Fddd RuAl2(101) on Cmcm BaCu4S3(010) | r²SCAN+rVV10 | work of separation (WoS) 1.20 J/m² | shortest nearest-neighbour distance across the interface 2.41 Å | interface dipole potential step ΔV 1.85 eV
tetragonal PdHg(111) with a cubic ScPt₃(100) overlayer | r²SCAN+rVV10 | work of separation (WoS) 3.02 J/m² | shortest nearest-neighbour distance across the interface 2.55 Å | ΔΦ (ScPt₃ relative to PdHg) 0.05 eV